DFT results

PBEsol ΔSCF on r²SCAN+rVV10 geometries run on bare Si(100), with buckled dimers (p(2×2)), Si atom (in ClSi; bonded to Cl, and to 3 Si of the surface) of reacted SiCl2 (split into ClSi (on Si) and Cl (on Si)), coverage 0.85 per nm² (remark: not checked against measurements; other products may be lower) finished: Si 2p3/2 BE shift from Si with 2 bonded Cl neighbors in SiCl2 vapor = -3.70 eV
HSE06 run on monoclinic HfO2 in P21/c, interstitial Fe, in the lowest form on its migration path (remark: the supercell may bias an open shell's anisotropy; not checked against measurements) finished: algebraically smallest eigenvalue of Pij, the elastic dipole tensor, in the 0 charge state (positive if the crystal expands) = 1.7 eV, middle principal value of the elastic dipole tensor Pij at q = 0 (positive = expands the crystal) = 7.6 eV, largest principal value of the elastic dipole tensor in charge state 0 (positive for lattice expansion) = 15.8 eV
r²SCAN+rVV10 run on cluster of 5 Ru atoms on the clean Ti termination of TiN(111), unreacted with the surface (remark: this method missed its lab check; a much lower form may have been missed; a larger cell may hold a lower, longer shape; the program warned about an electronic state; the slab's magnetism may be an artefact; the heaped form may be barely stable, or a saddle) finished: energy of the heaped or upright form less the flat-lying form = 5.42 eV
r2SCAN run on amorphous InGaZnO4, In atom (neighbours O at 2.10, 2.14, 2.20, 2.28, 2.29 and 2.32 Å; nearest metal Zn at 3.01 Å; 3.93 Å from the defect) at an O vacancy (charge +1; the missing O was bonded to 1 In, 1 Ga and 2 Zn; nearest metals Ga at 1.9 Å, Zn at 2.3 Å, In at 2.4 Å, Zn at 2.4 Å and In at 3.6 Å) (remark: not checked against measurements; a learned potential made the glass; it may ionize in a larger cell; this method's Ga and In couplings were 30 to 70% too small in two measured radicals; the isotropic part lacks core polarization; this form is never the stable one in HSE06) finished: isotropic ¹¹⁵In HFCC = 84.4 MHz, weakest principal hyperfine coupling to the indium-115 nucleus = 82.4 MHz, ¹¹⁵In hyperfine interaction along the principal axis of second-strongest coupling = 82.7 MHz, largest-magnitude eigenvalue of the In-115 hyperfine matrix = 88.1 MHz
HSE06 run on Pb2ZrTiO6 in R3m, N on O's site, on the 9b site with 1 Zr + 1 Ti + 1 Pb neighbours at a mean 2.19 Å (remark: a further charge may be stable; not checked against measurements) finished: maximum stable charge state, q_max = 5 e, minimum stable charge state = -1 e
PBEsol + Kubo-Greenwood run on cobalt monosilicide (CoSi) in P2_13, carbon atoms randomly occupying silicon lattice sites, 12.0 per 100 lattice sites, or 24% of the Si sites, atoms at rest, averaged over directions (remark: not checked against measurements; unreliable and perhaps mostly an artifact, as the method gives even the perfect crystal a sizable resistivity; the host has few or slow carriers, so it may be off severalfold; many defects may have changed form on relaxing; not fully relaxed) finished: residual electrical resistivity = 411 micro-ohm cm, specific residual resistivity of the defects ρ0/c = 34 μΩ cm per % of sites
r2SCAN run on an N vacancy near the interface of Si3N4 on the polar faces of GaN, 1.2 Å into the amorphous Si3N4 from interface 1, the Ga face, (0001), of GaN against Si3N4, at a site bonded to 1 Ga + 2 Si (remark: one site in one model; shallow levels aren't counted) finished: stable charge state at the VBM of GaN = 3 e, stable charge state for the Fermi level at the GaN conduction band minimum = -1 e
detailed balance with unit sticking on optB88-vdW//rev-vdW-DF2 run on BH3 on Cu(111) (remark: the same calculation in rev-vdW-DF2 missed its lab check on binding energies) finished: base-10 logarithm of the desorption rate constant in s⁻¹ at 200 °C = 3.0, base-10 logarithm of the desorption rate constant in s⁻¹ at 300 °C = 5.3, base-10 logarithm of the desorption rate constant in s⁻¹ at 400 °C = 6.8